orthorhombic MoAs2 (molybdenum diarsenide) (space group Cmc21, orthorhombic), (100) surface, d_slab = 9.7 Å | DFT (r2SCAN) | mean nearest-neighbor separation: 2.458 angstrom | slab thickness d between the centres of the outermost atoms: 8.505 angstrom | shortest interatomic contact: 2.380 angstrom
tetragonal intermetallic SrAuBi2(100) (space group P4/nmm, tetragonal), d_slab = 9.5 Å | DFT (r2SCAN) | mean nearest-neighbor separation: 3.008 angstrom | slab thickness d between the centres of the outermost atoms: 7.719 angstrom | shortest interatomic contact: 2.796 angstrom
tetragonal Cs2PoCl2Br4(101) (space group I4/mmm, tetragonal), d_slab = 6.3 Å | hybrid DFT (HSE06) | mean nearest-neighbor separation: 2.895 angstrom | slab thickness d between the centres of the outermost atoms: 3.261 angstrom | shortest interatomic contact: 2.611 angstrom
rhombohedral intermetallic Ti2Ru4PtAl3(11-20) (space group R3m, rhombohedral), d_slab = 6.4 Å | DFT (r2SCAN) | mean nearest-neighbor separation: 2.549 angstrom | slab thickness d between the centres of the outermost atoms: 4.533 angstrom | shortest interatomic contact: 2.484 angstrom
CdZnO2 (space group Cmc21), (010) surface, 12.6 Å film | hybrid DFT (HSE06) | mean nearest-neighbor separation: 2.006 angstrom | slab thickness d between the centres of the outermost atoms: 11.22 angstrom | shortest interatomic contact: 1.929 angstrom
hexagonal magnesium platinum gallium germanide (Mg3PtGa3Ge2) (space group P-62m, hexagonal), (10-10) surface, d_slab = 17.5 Å | DFT (r2SCAN) | mean nearest-neighbor separation: 2.612 angstrom | slab thickness d between the centres of the outermost atoms: 16.03 angstrom | shortest interatomic contact: 2.518 angstrom
tetragonal LaYBC2(100) (space group I4mm, tetragonal), d_slab = 5.6 Å | DFT (r2SCAN) | mean nearest-neighbor separation: 1.836 angstrom | shortest interatomic contact: 1.452 angstrom
tetragonal intermetallic Ca5Pd4Ag(101) (space group P4/mmm, tetragonal), d_slab = 13.7 Å | DFT (r2SCAN) | mean nearest-neighbor separation: 2.928 angstrom | slab thickness d between the centres of the outermost atoms: 12.97 angstrom | shortest interatomic contact: 2.793 angstrom